{"compound": "Zn6Se2TeS3", "space_group": "P1", "method": "r2SCAN meta-GGA", "calculated band gap [eV]": 1.93}
{"compound": "V3Ta2NbC6", "space_group": "P4mm", "method": "AM05", "remark": "doubtful: it includes the strain energy of another functional's geometry", "formation energy [eV per atom]": -0.49}
{"compound": "Sr4AsBiO", "space_group": "I4mm", "method": "DFT (PBEsol)", "remark": "without LO-TO splitting", "highest zone-center phonon frequency [cm⁻¹]": 305}
{"compound": "Cu3PtGa4", "space_group": "P4/mmm", "system": "cell parameters taken from Ir3PtGa4", "method": "DFT-LDA", "calculated band gap [eV]": 0.00}
{"compound": "ScZrV2P2", "space_group": "I4mm", "method": "DFT-LDA", "density of states within about 0.2 eV of the Fermi level [states/eV per atom]": 0.414}
{"compound": "Ga5Al3Sb4As4", "space_group": "Amm2", "method": "DFT-LDA", "remark": "doubtful: it includes the strain energy of another functional's geometry", "energy of mixing from Ga5Al3Sb8 and Ga5Al3As8 in the Amm2 structure [meV/atom]": 29.84}
{"compound": "CdZn5Se6", "space_group": "R3m", "method": "DFT (PBEsol)", "volume [Å³ per atom]": 23.3}
{"compound": "La2PtMgN", "space_group": "P4/mmm", "method": "PET-OMat-S (machine-learned potential)", "formation energy [eV per atom]": -0.91}